PbSn₂P₂Se₆ in P-3, no. 147 | MS2 (remark: doubtful: it includes the strain energy of another functional's geometry) | mixing enthalpy with respect to P-3 Sn₃P₂Se₆ and P-3 Pb₃P₂Se₆: 5.076 meV/atom